| Compound | Space group | Functional | Result |
|---|---|---|---|
| Sb4Te2Se | No. 166 | r2SCAN+rVV10 | opaque-surface solar absorptance α_sol 38 %; visible light transmission (VLT) through a 10 nm film 8 %; hyperbolic bandwidth 0.00 eV; average interband contribution to Im(ε) in the 800–2500 nm range 24 |
| Pu(BH4)2 | No. 166 | DFT-r2SCAN | opaque-surface solar absorptance α_sol 82 %; visible light transmission (VLT) through a 10 nm film 86 %; hyperbolic bandwidth 0.00 eV; average interband contribution to Im(ε) in the 800–2500 nm range 5.9 |
| NaYPd6O8 | No. 200 | DFT-r2SCAN | opaque-surface solar absorptance α_sol 62 %; visible light transmission (VLT) through a 10 nm film 47 %; average interband contribution to Im(ε) in the 800–2500 nm range 9.9 |
| Pu2Ti2O5S2 | No. 139 | DFT-r2SCAN | opaque-surface solar absorptance α_sol 78 %; visible light transmission (VLT) through a 10 nm film 80 %; hyperbolic bandwidth 0.00 eV; average interband contribution to Im(ε) in the 800–2500 nm range 7.1 |
| Ca2AlGe2 | No. 12 | DFT-r2SCAN | opaque-surface solar absorptance α_sol 53 %; visible light transmission (VLT) through a 10 nm film 23 %; hyperbolic bandwidth 0.00 eV; average interband contribution to Im(ε) in the 800–2500 nm range 20 |
| BaSb2 | P21/m | r2SCAN+rVV10 | opaque-surface solar absorptance α_sol 58 %; visible light transmission (VLT) through a 10 nm film 31 %; hyperbolic bandwidth 0.00 eV; average interband contribution to Im(ε) in the 800–2500 nm range 9.7 |
| Ba2SrGeO | No. 123 | r2SCAN+rVV10 | opaque-surface solar absorptance α_sol 62 %; visible light transmission (VLT) through a 10 nm film 39 %; hyperbolic bandwidth 0.00 eV; average interband contribution to Im(ε) in the 800–2500 nm range 11 |
| Ba4AgBi3O12 | Im-3m | DFT-r2SCAN | opaque-surface solar absorptance α_sol 76 %; visible light transmission (VLT) through a 10 nm film 69 %; average interband contribution to Im(ε) in the 800–2500 nm range 7.7 |
| Y2Sc2Sn2C | No. 139 | DFT-r2SCAN | opaque-surface solar absorptance α_sol 53 %; visible light transmission (VLT) through a 10 nm film 26 %; hyperbolic bandwidth 0.00 eV; average interband contribution to Im(ε) in the 800–2500 nm range 19 |
| CuHg2GaSe4 | I-42m | r2SCAN+rVV10 | opaque-surface solar absorptance α_sol 69 %; visible light transmission (VLT) through a 10 nm film 46 %; hyperbolic bandwidth 0.00 eV; average interband contribution to Im(ε) in the 800–2500 nm range 3.3 |
| FrGaGe | No. 187 | DFT-r2SCAN | opaque-surface solar absorptance α_sol 63 %; visible light transmission (VLT) through a 10 nm film 49 %; hyperbolic bandwidth 0.00 eV; average interband contribution to Im(ε) in the 800–2500 nm range 15 |
| Ba2ZnSn2 | No. 12 | DFT-r2SCAN | opaque-surface solar absorptance α_sol 50 %; visible light transmission (VLT) through a 10 nm film 19 %; hyperbolic bandwidth 0.00 eV; average interband contribution to Im(ε) in the 800–2500 nm range 15 |